Compound; Symmetry; Case; expt.; Functional; Remark; Magnetic moment [Bohr magnetons per atom]
VNa3H6; R-3; lattice fixed to that of Na3CrH6; -; PBEsol; -; 0.20
CoV2C; R3m; -; -; PBEsol+SOC; -; 0.11
L12 FePd3; Pm-3m; +3% biaxial strain in the (110) plane; unstrained FePd3 (Cu3Au type (L1_2), Pm-3m): saturation moment per atom 0.975 μB; HSE06; -; 1.14
VSnS3Se; P3m1; on the lattice of VPtS3Se; -; rVV10+SOC; -; 0.17
Co2Nb; Immm; -; -; AM05; -; 0.49
AlCoMn2; F-43m; -1% axial strain in the [001] direction; unstrained AlCoMn2 (inverse Heusler, F-43m): saturation moment per atom 0.487 μB (arc-melted); PBEsol; doubtful; 0.50
Al4Ru3Fe; P4/mmm; lattice fixed to that of FeNi3Al4; -; LDA; -; 0.05
Cu2ScGdO2Te2; P4mm; -; -; r2SCAN; -; 0.88
CrCu5; Cmmm; -; -; r2SCAN+rVV10; not the ground state; 0.67
Mn2DyGeSi; I4mm; -; -; r2SCAN; -; 1.85
hexagonal Mn3Ge; -; -0.75% axial strain in the [0001] direction; unstrained Mn3Ge (D0_22, I4/mmm): saturation moment per atom 0.23 μB (298 K, composition Mn3.4Ge); OFR2; -; 2.37
GdCuOSe; P4/nmm; +2.25% uniaxial strain along [100]; -; HLE17; -; 1.75
1T-VS2; P-3m1; +2.25% shear, axes [11-20] and [0001]; -; rVV10; -; 0.19
AgNi2Pt3; P4/mmm; -; -; LDA; -; 0.25
CrWZr4; P4/mmm; lattice fixed to that of Ta4WCr; -; r2SCAN; doubtful; 0.20
CrGa; Cmcm; -; -; HSE12s; doubtful: it relaxed to a cell whose proportions differ from the given one's by over 8%; 2.09